Formula & Symmetry & Case & Theory & Remark & Result \\
\hline
amorphous InGaZnO_x (In/Ga/Zn molar ratio 3/2/1) & - & O atom (neighbours Ga at 1.84 Å (which has 4 O), Ga at 2.00 Å (5 O), Zn at 2.05 Å (4 O), Zn at 2.18 Å (5 O)), sample 7, generated by quenching, no defect introduced & LAK ΔSCF on r2SCAN geometries & not checked against measurements; a learned potential made the glass & core-electron binding energy shift ΔCEBE of O 1s from the O mean in the defect-free film 0.05 eV \\
Cl/Mo(110) at a coverage of 3.6 atoms/nm² & - & recoil ejection of MoCl from the surface, MoCl kicked as a unit along the outward surface normal, shared ligands included, bound by 10 Mo-Mo and 2 Cl-Mo bonds, Mo 1.92 Å below the topmost atom, 0.84 nm² supercell, T = 0 K, one 9.604 eV recoil trajectory & r2SCAN molecular dynamics & - & local moment μ(MoCl) (within atomic spheres, t = 15.01 fs) 0.00 Bohr magnetons; local moment μ(MoCl) (within atomic spheres, t = 30.72 fs) 0.00 Bohr magnetons; local moment μ(MoCl) (within atomic spheres, t = 48.08 fs) 2.76 Bohr magnetons; local moment μ(MoCl) (within atomic spheres, t = 64.49 fs) 3.18 Bohr magnetons; local moment μ(MoCl) (within atomic spheres, t = 86.3 fs) 3.55 Bohr magnetons; local moment μ(MoCl) (within atomic spheres, t = 113.36 fs) 3.84 Bohr magnetons \\
amorphous indium gallium oxide with an atomic In:Ga ratio of 3:1 & - & In atom (bonded to 5 O; 2.49 Å from the defect) at interstitial H (charge -1; as a hydroxyl; nearest metals In at 2.5 Å, In at 2.5 Å, In at 2.6 Å, In at 2.8 Å and In at 3.2 Å) & HSE06 on r2SCAN geometries & such values missed their lab check, which had only other elements; a learned potential made the glass; metals trap two of the electrons, and in HSE06 such forms are almost never as stable as charge +1; includes a lasting rearrangement of the glass & indium-115 quadrupolar coupling C_Q 348 MHz \\
(100)-oriented β-ZrF$_{4}$ surface & - & reaction Zr(CH3COO)* + F* + CH3COOH(g) → Zr(CH3COO)2* + HF(g) at a top Zr atom (originally bonded to 6 F), lateral cell area of 1.54 nm² & rev-vdW-DF2//r2SCAN+rVV10 & not checked against measurements & reaction energy ΔE for taking up the ligand -0.23 eV \\
RuTi & Pm$\bar{3}$m, #221 & vacancy-mediated nickel diffusion, substitutional on the Ru site, paired with V_Ru & r²SCAN & - & Q$_{Bader}$(Ni), lowest-energy state -1.21 e; μ(Ni) in the lowest-energy state 0.62 Bohr magnetons; relaxation volume in the lowest-energy state -5.4 Å3; closest Ni-Ti contact in the lowest-energy structure 2.63 Å; closest Ni-Ru contact in the lowest-energy structure 3.01 Å \\
Al(N(CH$_{3}$)$_{2}$)Cl$_{2}$ adsorbate on NiAl(100) with Al termination & - & - & detailed balance with unit sticking on rev-vdW-DF2 & this method missed its lab check on binding energies & log10(k$_{des}$/s⁻¹) at 200 °C -13.7; log10(k$_{des}$/s⁻¹) at 300 °C -8.2; log10(k$_{des}$/s⁻¹) at 400 °C -4.3 \\
clean Ge(001)-(2×1) surface & - & band of the antisymmetric As-H stretch of AsH2 bonded to Ge (one mode per cell) at the reacting site after the step AsH3(g) → AsH2* + H* (at the two atoms of one dimer (bare Ge and bare Ge)), lateral cell size 2.6 nm² & r2SCAN+rVV10 & the product may have lower forms & harmonic frequency 2150 cm^-1; Morse estimate of the anharmonic vibrational wave number 2070 cm^-1; ω$_{harm}$ (D in place of H) 1531 cm^-1 \\
a 4-atom In cluster on bare Si(100), with buckled dimers (p(2×2)) & - & lowest form found, unreacted with the surface & rev-vdW-DF2 & the same calculation in r2SCAN+rVV10 missed its lab check; the flat form isn't level & E$_{b}$/n relative to isolated adatoms (positive = attractive) 0.18 eV; detachment energy of one atom to an isolated adatom 0.05 eV; per-atom atomization energy of the supported cluster, to free atoms and the bare surface 2.76 eV; E_2 + E_2 − E$_{N}$ (adsorbed clusters, N the total number of atoms) 0.52 eV \\
SnS$_{2}$ & P$\bar{3}$m1, #164 & (0001) cleavage, trigonal 1T form & r2SCAN+rVV10 & this method missed its lab check; leaves out plastic flow and lattice trapping & ideal brittle (Griffith) fracture toughness under mode I loading 0.089 MPa m^0.5 \\
zinc- and titanium-codoped wurtzite Al$_{0.75}$Sc$_{0.25}$N, with 8.33% and 8.33% of cation sites occupied, respectively & - & zero stress, one Al$_{28}$Sc$_{12}$Ti$_{4}$Zn$_{4}$N$_{48}$ SQS supercell, coherent switching path through the planar layered-hexagonal structure & GGA-PBEsol & not checked against measurements & ΔE$_{sw}$ (switching barrier) 49.9 meV per formula unit; energy of the switched state referenced to the as-built state, dopants staying on the same sites 7.2 meV per formula unit; half of the polarisation reversal 2P_s along the c-axis 110.0 μC cm⁻² \\
monoclinic HfO$_{2}$ & - & nearest-neighbor F$_{\mathrm{O}}$–Ba$_{\mathrm{Hf}}$ pair, q = -1, 3-fold coordinated O site, host O–Hf bond lengths 2.04–2.14 Å & r²SCAN & - & q$_{Bader}$(O) for one atom 4.7 Å from the defect center -1.33 e; q$_{Bader}$(O) for one atom 5.0 Å from the defect center -1.29 e \\
O at the Σ5 (210)[001] symmetric tilt grain boundary in fcc Al & - & interstitial, 5.61 solute atoms per nm² & r²SCAN & the solute changed the boundary's structure & minimum O–Al separation 1.86 Å; GB expansion along the plane normal, referenced to the clean GB 0.18 Å \\
reaction NH* → H* + N* on Al/Co-terminated CoAl(110) precovered with 6.6 Al(CH3) per nm² & - & simulation cell of 0.91 nm² in the surface plane & harmonic transition-state theory on r2SCAN+rVV10//rev-vdW-DF2 & the same calculation in rev-vdW-DF2 missed its lab check on clean surfaces' barriers; the barrier may be too high, as the path starts above the reactants' lowest state; the layer rearranges into a higher form than its reference, and a lower one may exist; the slab's lower magnetic state isn't used & log10 of the site-normalized backward rate constant in s⁻¹ at unit coverages, 300 °C -0.2 \\
Ni & Fm$\bar{3}$m, #225 & [011] step on the (100) surface, 1 ML high, unreconstructed & RPBE on rescaled PBEsol geometries & not checked against measurements; not resolved from the numerical error & step-step repulsion strength A (energy per length A/w² at step spacing w) 28 meV Å \\
W$_{2}$C & P$\bar{3}$1m, #162 & N$_{\mathrm{i}}$ diffusion, N on the C site with that C atom displaced, slowest direction, along [001] & RPBE + harmonic transition-state theory on rescaled r2SCAN geometries and vibrations & not checked against measurements; the lowest interstitial has a host atom off its site, which may take a high barrier to reach; in the undisturbed crystal it would dissolve less, bind to vacancies more strongly and perhaps move faster; one saddle of the network is mostly a move of host atoms, with an assumed prefactor; most of the impurity would be trapped at vacancies, so a measured diffusivity would be lower; reaching this path from the most stable site may cost more & log10 diffusivity (m²/s, T = 100 °C) -33.0; log10 diffusivity (m²/s, T = 400 °C) -21.4; log10 diffusivity (m²/s, T = 800 °C) -16.1; diffusion E$_{a}$ (local Arrhenius slope, 400 °C) 1.90 eV; log10 of the diffusion pre-exponential factor D$_{0}$ (m²/s) at 400 °C -7.2 \\
amorphous indium gallium oxide with an atomic In:Ga ratio of 1:5 & - & O atom (neighbours Ga at 1.83 Å (which has 4 O), Ga at 2.01 Å (5 O), In at 2.24 Å (5 O); 3.27 Å from the defect) at an O vacancy (charge 0; the missing O was bonded to 2 In and 2 Ga; nearest metals In at 2.0 Å, In at 2.0 Å, Ga at 2.1 Å, Ga at 2.5 Å and Ga at 3.1 Å), 1 eV broadening, energies calibrated against the measured ZnO peak & r2SCAN with half a core hole & such values missed their lab check; a learned potential made the glass & leading-edge position of the O K-edge XAS at σ$_{abs}$ = 0.25 Mb 531.74 eV; spectral centroid E$_{c}$ of the oxygen K-edge absorption in the range 528 to 548 eV 538.72 eV; O K-edge XAS peak position (1st of 2 peaks) 534.4 eV; photon energy of O K-edge absorption peak 2 of 2 540.3 eV \\
Mg_Si in Ti$_{5}$Si$_{3}$(0001) (top surface layer, Si/Ti-terminated) & - & Mg shifts off the site during geometry optimization & RPBE on rescaled rev-vdW-DF2 geometries & the same calculation in rev-vdW-DF2 missed its lab check on pure metals; not fully relaxed & substitutional energy of Mg at the Si site (μ_Mg and μ_Si from the pure solids) 1.90 eV \\
reaction SiCl4* → SiCl3* + Cl* on Si-terminated IrSi(011) (axes b < a < c) precovered with 7.6 Cl per nm² & - & simulation cell of 1.57 nm² in the surface plane & harmonic transition-state theory on rev-vdW-DF2 & this method missed its lab check on clean surfaces' barriers; the barrier may be too high, as the path starts above the reactants' lowest state; the layer rearranges into a higher form than its reference, and a lower one may exist; may be too fast, as any rise to the separated fragments isn't counted & 200 °C forward rate constant, log10(k/s⁻¹) -15.1; 300 °C forward rate constant, log10(k/s⁻¹) -10.4; 400 °C forward rate constant, log10(k/s⁻¹) -7.1; log10(s$_{r}$) at 300 °C, with s$_{r}$ the reactive sticking coefficient without blocking by the layer -23.6 \\
polar Pca2₁ ZrO$_{2}$ containing Er on 6.25% of cation sites together with compensating O-site vacancies on 1.56% of O sites & - & biaxially strained (-2%) (001) film, single Zr$_{30}$Er$_{2}$O$_{63}$ SQS, coherent polarization reversal through the tetragonal structure & HSE06 on r2SCAN+rVV10 geometries & 4f levels left out & calculated band gap (at the transition state) 5.18 eV \\
hydroxylated (101) face of α-cristobalite (SiO$_{2}$) bearing 4.9 Q³ silanols per nm² & - & etch step (*O)3SiF + HF(g) + H2O(g) → (*O)2SiF2 + *OH + H2O(g) (HF breaking the Si-O back bond, with H2O as the proton's relay; biaxially strained by -4%), periodic slab with a lateral area of 1.50 nm² & RPBE//r2SCAN+rVV10 & not checked against measurements & pre-reaction coadsorption energy of the two molecules (negative values indicate binding) -0.67 eV; ΔE (separated reactants → separated products) 0.62 eV; ΔE$_{rxn}$ (separated reactants → separated products, best site found) -0.11 eV; reaction energy from separated reactants to adsorbed products 0.61 eV \\
silylation channel of the gas-phase ScBr$_{3}$ + Si$_{2}$Cl$_{6}$ reaction leading to Sc(SiCl$_{3}$)Br$_{2}$ + SiBrCl$_{3}$ & - & - & ωB97X-D3(BJ) & - & length of the reacting Sc–Br bond in the first reactant 2.41 Å; Mayer bond index for the Sc-Br bond that reacts in the first reactant 1.12; Hirshfeld atomic charge on scandium in reactant 1 0.59 e; Si–Si distance of the second reactant's reacting bond 2.31 Å; MBO of the reacting Si–Si bond in reactant 2 0.90; reaction-site Si charge in the second reactant from Hirshfeld population analysis 0.24 e \\
hydroxylated α-Al2O3(0001), with 15.3 bridging OH per nm² & - & reaction O-H* + Y(MeCp)3 → O-Y(MeCp)2* + MeCpH (first ligand exchange), 1.37 nm² cell & r2SCAN+rVV10 & - & d_Y–O (newly formed bond, final state) 2.35 Å \\
gaseous CuO2 & - & name: copper dioxide & PBE0-D3(BJ)//ωB97X-D3(BJ) & the double hybrid and the other functionals disagree; a ground state's spin is unsure & electron affinity E(optimized neutral) − E(optimized anion) 3.22 eV \\
S substituting for Si at the coincidence interface of tetragonal MoSi2(110) with O-terminated α-quartz SiO2(0001) & - & most stable site, one solute atom per 1.59 nm², matched at 9:7 surface cells, rotated by 19°, SiO2 strained by 4.4% and 4% & r²SCAN & an idealized interface, with no sites tried inside the SiO2; the partner has distorted & nearest Mo neighbor distance of the S solute 2.30 Å; nearest O neighbor distance of the S solute 2.98 Å; nearest Si neighbor distance of the S solute 3.14 Å; Bader charge of the sulfur solute -0.90 e; Voronoi polyhedral volume of the S solute atom 20.2 Å3 \\